Simulation summary

| formula | space group | functional | electronic density of states near the Fermi level (within about 0.2 eV) [states/eV per atom] | average Fermi velocity [10⁵ m/s] |
|---|---|---|---|---|
| tetragonal Mo2Si | I4/mmm, no. 139 | HISS | 0.474 | 5.493 |